First-principles data

Formula  Theory  Binding energy of occupied level 1 (counted from the highest, with levels of like energy grouped) [eV]  Binding energy of occupied level 2 (counted from the highest, with levels of like energy grouped) [eV]  Binding energy of occupied level 3 (counted from the highest, with levels of like energy grouped) [eV]  Binding energy of occupied level 4 (counted from the highest, with levels of like energy grouped) [eV]  Binding energy of occupied level 5 (counted from the highest, with levels of like energy grouped) [eV]  Binding energy of occupied level 6 (counted from the highest, with levels of like energy grouped) [eV]
gaseous pyrrole  G0W0@ωB97X-D3(BJ)//ωB97X-D3(BJ)  8.3  9.2  13.2  13.7  13.9  14.8